DFT results

Sc2S3 (scandium sesquisulfide) (space group No. 70) | DFT (r2SCAN) | thermal pressure at 300 K (a): 1.8 MPa/K | thermal pressure at 300 K (b): 2.0 MPa/K | thermal pressure at 300 K (c): 2.0 MPa/K
Ba2Zr7O16 (space group No. 148) | DFT (r2SCAN) | thermal pressure at 300 K (a): 4.0 MPa/K | thermal pressure at 300 K (b): 4.0 MPa/K | thermal pressure at 300 K (c): 4.2 MPa/K
SrAg2Ge2 (space group I4/mmm) | DFT (r2SCAN) | thermal pressure at 300 K (a): 3.8 MPa/K | thermal pressure at 300 K (b): 3.8 MPa/K | thermal pressure at 300 K (c): 3.4 MPa/K
YCoGe (space group No. 62) | DFT (r2SCAN) | thermal pressure at 300 K (a): 3.1 MPa/K | thermal pressure at 300 K (b): 3.3 MPa/K | thermal pressure at 300 K (c): 3.4 MPa/K